DFT results

crystal; symmetry; case; method; remark; E_form at the VBM (q = +1) [eV]; E_form at the VBM (q = 0) [eV]; E_form at the VBM (q = -1) [eV]
Zn3In2Se6; R3; N on Se's site, site 3a at 0 0 0.3, in the growth that favours it most; r²SCAN+rVV10 with HSE06 band edges; further charges may be stable; 4.02; 3.07; 3.48